crystal, system, theory, remark, result
"one Cu atom on a perfect, vacancy-free 1H-MoS2 ML sheet (freestanding)", -, rev-vdW-DF2 on r2SCAN+rVV10 geometries, not checked against measurements, barrier to pass through the sheet from where it lands 4.16 eV
periodic (100) heterostructure of rutile-structured TiO2 and SnO2, "5/1 cation-layer stacking, stress-free", PBEsol, not checked against measurements; the rutile cell can't hold a distortion that may lower it, energy relative to 0.833 rutile TiO2 + 0.167 rutile SnO2 38.2 meV per formula unit
"near-interfacial V_O defect with one S atom added, a-Al2O3 on a-InGaZn4O7", "z = 0.1 Å into amorphous Al2O3, with z = 0 at interface 1", HSE06, one site in one model; a metastable level; the glass itself may hold the carrier; the defect moves or rebonds away from this site; its depth differs with its charge; this method missed its lab check, transition level above valence band of amorphous InGaZn4O7 (+3/+2) 0.21 eV; transition level above valence band of amorphous InGaZn4O7 (+2/+1) 2.36 eV
bare Mo(110), "C atom (in C5MoO5; bonded to O and Mo, and to 3 Mo of the surface; one of 3 alike) of the adsorbed product of the step Mo(CO)6 → Mo(CO)5* + CO*, coverage 0.89 per nm²", r2SCAN on r2SCAN+rVV10 geometries, the product may have lower forms, "Bader charge of C (ground state) 0.01 e; Bader charge of C (with the core hole, counting its charge) -0.59 e; adsorbate's gain of Bader electrons with the core hole (which overstates the charge transfer) 1.07; range of the initial-state C 1s shifts over the like atoms (highest less lowest) 0.26 eV"
non-crystalline Al2O3 with 7.2 surface OH groups per square nanometer, "reaction Ru(tmm)(CO)3 → Ru(tmm)(CO)2* + CO (Ru(tmm)(CO)3 = tricarbonyl(trimethylenemethane)ruthenium) at a full inhibitor layer of acetic acid (bound by AcOH + OH* → C2H3O2* + H2O; 5.4 per nm²), less one molecule per cell,, in-plane cell area 1.11 nm²", rev-vdW-DF2//r2SCAN+rVV10, "not checked against measurements; from a constrained structure, not a true saddle; one patch of a glass that a learned potential made; the reference layer relaxed to a lower form; the slab has a lower form", "transition-state energy (relative to the separated reactants) 2.98 eV; activation barrier (from the adsorbed state) 3.46 eV; shift of the transition-state energy by the inhibitor (inhibited less uninhibited surface, each at its best site) 2.11 eV"
gas-phase dissociative ionization e⁻ + SiMeF3 → SiMeF2⁺ + F + 2 e⁻, -, r2SCAN-D4//ωB97X-D3(BJ), not checked against measurements, thermochemical threshold energy at 0 K 14.67 eV
"InGaZnO4 (amorphous, quench rate = 270 K/ps)", "O atom (bonded to 2 In and 1 Ga; to 3 In and 1 Ga without the defect; 3.45 Å from the defect) at interstitial H (charge -1; as a hydroxyl; nearest metals Zn at 2.4 Å, Ga at 2.4 Å, Ga at 2.8 Å, Ga at 3.4 Å and Ga at 3.6 Å)", r2SCAN, "such values missed their lab check; a learned potential made the glass; metals trap two of the electrons, and in HSE06 such forms are almost never as stable as charge +1; includes a lasting rearrangement of the glass", quadrupole coupling C_Q of ¹⁷O 4.50 MHz; field-gradient asymmetry η 0.21
second transition state in the aqueous cleavage of the Ge-Ge bond of Ge(OH)3-GeH3 (a cluster model of germanium) by HF2⁻, "3 further explicit waters, etchant at 1 mol/L, associative path; at this point: Ge-Ge breaks", B3LYP-D4/C-PCM, -, Ge-Ge distance (bond to the leaving group) 3.455 Å; magnitude of the imaginary frequency 86 cm-1